At the r²SCAN+rVV10 level, isolated Rh(ads) at step B (triangular microfacet) of Zn(0001) (remark: this method missed its lab check on metal adatoms; probably depends on the cell's size; one such structure, met by chance) shows an adsorption energy from the free atom, once it has entered or rearranged the surface of -6.046 eV.
According to PBEsol, isolated Nb(ads) at step B (triangular microfacet) of Pd(111) (remark: the same calculation in r2SCAN+rVV10 missed its lab check on metal adatoms; the program warned about an electronic state; one such structure, met by chance) has an adsorption energy from the free atom, once it has entered or rearranged the surface of -9.291 eV.
According to r²SCAN+rVV10, a single Zr adatom on Au(100) (remark: this method missed its lab check on metal adatoms; probably depends on the cell's size; one such structure, met by chance) has an adsorption energy from the free atom, once it has entered or rearranged the surface of -6.539 eV.